Calculated properties

Crystal & Symmetry & Functional & Result \\
\hline
Mg5NiCu4 & P4/mmm, #123 & r²SCAN & ħω_p (intraband, unscreened) 7.45 eV; lowest bare plasma energy over all polarisations 7.15 eV; ħω of the lowest plasmon 13.73 eV; −Re(ε)/Im(ε) at a wavelength of 633 nm 0.76; solar absorptance αs (opaque) 21 %; T_lum (film thickness 10 nm) 23 % \\
CsScCl3 & P6_3/mmc, #194 & r2SCAN+rVV10 & ħω_p (intraband, unscreened) 2.15 eV; lowest bare plasma energy over all polarisations 0.76 eV; ħω of the lowest plasmon 1.97 eV; interband absorption edge 6.08 eV; width of the transparent region above the plasmon frequency 4.11 eV; solar absorptance αs (opaque) 77 % \\
SrIrPtGa2 & P4/nmm & r²SCAN & ħω_p (intraband, unscreened) 4.40 eV; lowest bare plasma energy over all polarisations 2.86 eV; ħω of the lowest plasmon 13.32 eV; −Re(ε)/Im(ε) at a wavelength of 633 nm 0.23; solar absorptance αs (opaque) 39 %; T_lum (film thickness 10 nm) 22 % \\
SrSnBi & Cm & r2SCAN+rVV10 & ħω_p (intraband, unscreened) 2.31 eV; lowest bare plasma energy over all polarisations 1.21 eV; ħω of the lowest plasmon 11.59 eV; −Re(ε)/Im(ε) at a wavelength of 633 nm 0.07; solar absorptance αs (opaque) 45 %; T_lum (film thickness 10 nm) 27 % \\
TaNbVRu & F-43m, #216 & r²SCAN & ħω_p (intraband, unscreened) 5.06 eV; ħω of the lowest plasmon 10.88 eV; solar absorptance αs (opaque) 36 %; T_lum (film thickness 10 nm) 12 %; average interband ε₂ between 800 and 2500 nm 48 \\
La2RhPt3Ga4 & P-4m2 & r²SCAN & ħω_p (intraband, unscreened) 4.03 eV; lowest bare plasma energy over all polarisations 2.78 eV; ħω of the lowest plasmon 13.46 eV; −Re(ε)/Im(ε) at a wavelength of 633 nm 0.23; solar absorptance αs (opaque) 40 %; T_lum (film thickness 10 nm) 30 % \\
Y4RhAu3 & P4/mmm, #123 & r²SCAN & ħω_p (intraband, unscreened) 5.30 eV; lowest bare plasma energy over all polarisations 5.10 eV; ħω of the lowest plasmon 11.35 eV; −Re(ε)/Im(ε) at a wavelength of 633 nm 0.68; solar absorptance αs (opaque) 38 %; T_lum (film thickness 10 nm) 55 % \\
LaNi2Cu10 & Fmmm, #69 & r²SCAN & ħω_p (intraband, unscreened) 4.00 eV; lowest bare plasma energy over all polarisations 3.67 eV; ħω of the lowest plasmon 8.40 eV; −Re(ε)/Im(ε) at a wavelength of 633 nm 0.42; solar absorptance αs (opaque) 34 %; T_lum (film thickness 10 nm) 25 % \\
Au7Al3 & P63mc & r²SCAN & ħω_p (intraband, unscreened) 4.98 eV; lowest bare plasma energy over all polarisations 4.44 eV; −Re(ε)/Im(ε) at a wavelength of 633 nm 0.57; solar absorptance αs (opaque) 29 %; T_lum (film thickness 10 nm) 21 %; width of the energy range where the principal components of Re ε differ in sign 0.00 eV \\
InW3Te3 & P6_3/m, #176 & r2SCAN+rVV10 & ħω_p (intraband, unscreened) 1.57 eV; lowest bare plasma energy over all polarisations 0.40 eV; ħω of the lowest plasmon 0.59 eV; interband absorption edge 0.72 eV; width of the transparent region above the plasmon frequency 0.13 eV; solar absorptance αs (opaque) 57 % \\
WFe2 Laves phase & - & r²SCAN & ħω_p (intraband, unscreened) 2.92 eV; ħω of the lowest plasmon 22.00 eV; solar absorptance αs (opaque) 39 %; T_lum (film thickness 10 nm) 13 %; width of the energy range where the principal components of Re ε differ in sign 0.00 eV; average interband ε₂ between 800 and 2500 nm 49 \\
CuAmSe2 & P3m1, #156 & r²SCAN & ħω_p (intraband, unscreened) 2.58 eV; lowest bare plasma energy over all polarisations 1.93 eV; ħω of the lowest plasmon 15.38 eV; solar absorptance αs (opaque) 72 %; T_lum (film thickness 10 nm) 70 %; width of the energy range where the principal components of Re ε differ in sign 0.00 eV \\
YSc2 & Cmcm, #63 & r²SCAN & ħω_p (intraband, unscreened) 2.83 eV; lowest bare plasma energy over all polarisations 2.26 eV; ħω of the lowest plasmon 7.55 eV; −Re(ε)/Im(ε) at a wavelength of 633 nm 0.04; solar absorptance αs (opaque) 45 %; T_lum (film thickness 10 nm) 25 % \\
ZrCoRuSi2 & I-4m2 & r²SCAN & ħω_p (intraband, unscreened) 4.46 eV; lowest bare plasma energy over all polarisations 3.83 eV; ħω of the lowest plasmon 19.84 eV; −Re(ε)/Im(ε) at a wavelength of 633 nm 0.05; solar absorptance αs (opaque) 45 %; T_lum (film thickness 10 nm) 29 % \\
YFe2P2 & I4/mmm & r²SCAN & ħω_p (intraband, unscreened) 3.10 eV; lowest bare plasma energy over all polarisations 2.70 eV; ħω of the lowest plasmon 20.13 eV; solar absorptance αs (opaque) 49 %; T_lum (film thickness 10 nm) 32 %; width of the energy range where the principal components of Re ε differ in sign 0.00 eV \\
Ag12In3Sn & P4/mmm, #123 & r²SCAN & ħω_p (intraband, unscreened) 7.63 eV; lowest bare plasma energy over all polarisations 7.27 eV; −Re(ε)/Im(ε) at a wavelength of 633 nm 3.1; solar absorptance αs (opaque) 16 %; T_lum (film thickness 10 nm) 40 %; width of the energy range where the principal components of Re ε differ in sign 0.00 eV \\
YbIr3B2 & P6/mmm, #191 & r²SCAN & ħω_p (intraband, unscreened) 3.26 eV; lowest bare plasma energy over all polarisations 3.16 eV; ħω of the lowest plasmon 20.16 eV; solar absorptance αs (opaque) 51 %; T_lum (film thickness 10 nm) 25 %; width of the energy range where the principal components of Re ε differ in sign 0.00 eV \\
ordered Ta0.25Nb0.75Mo & Pmmm, #47 & r²SCAN & ħω_p (intraband, unscreened) 7.98 eV; lowest bare plasma energy over all polarisations 7.59 eV; ħω of the lowest plasmon 11.02 eV; −Re(ε)/Im(ε) at a wavelength of 633 nm 0.19; solar absorptance αs (opaque) 32 %; T_lum (film thickness 10 nm) 22 % \\
Sc6SiAs2Se3 & C2/m, #12 & r²SCAN & ħω_p (intraband, unscreened) 4.03 eV; lowest bare plasma energy over all polarisations 3.79 eV; ħω of the lowest plasmon 17.77 eV; solar absorptance αs (opaque) 60 %; T_lum (film thickness 10 nm) 41 %; width of the energy range where the principal components of Re ε differ in sign 0.00 eV \\
Ti5MoFe4 & P4/mmm & r²SCAN & ħω_p (intraband, unscreened) 4.20 eV; lowest bare plasma energy over all polarisations 2.76 eV; ħω of the lowest plasmon 10.33 eV; solar absorptance αs (opaque) 41 %; T_lum (film thickness 10 nm) 12 %; width of the energy range where the principal components of Re ε differ in sign 0.00 eV \\
NbZn15 & P-6m2 & r²SCAN & ħω_p (intraband, unscreened) 4.85 eV; lowest bare plasma energy over all polarisations 3.87 eV; ħω of the lowest plasmon 13.88 eV; −Re(ε)/Im(ε) at a wavelength of 633 nm 0.32; solar absorptance αs (opaque) 29 %; T_lum (film thickness 10 nm) 11 % \\
Ca2YHfP4 & P2/m, #10 & r²SCAN & ħω_p (intraband, unscreened) 2.89 eV; lowest bare plasma energy over all polarisations 2.33 eV; ħω of the lowest plasmon 16.37 eV; solar absorptance αs (opaque) 62 %; T_lum (film thickness 10 nm) 44 %; width of the energy range where the principal components of Re ε differ in sign 0.00 eV \\
CoPtGe2 & P2_1/m, #11 & r²SCAN & ħω_p (intraband, unscreened) 3.58 eV; lowest bare plasma energy over all polarisations 2.34 eV; ħω of the lowest plasmon 19.50 eV; solar absorptance αs (opaque) 49 %; T_lum (film thickness 10 nm) 22 %; width of the energy range where the principal components of Re ε differ in sign 0.00 eV \\
Ca6AgIn5 & P2/m, #10 & r²SCAN & ħω_p (intraband, unscreened) 5.14 eV; lowest bare plasma energy over all polarisations 4.77 eV; ħω of the lowest plasmon 10.55 eV; −Re(ε)/Im(ε) at a wavelength of 633 nm 0.58; solar absorptance αs (opaque) 33 %; T_lum (film thickness 10 nm) 36 % \\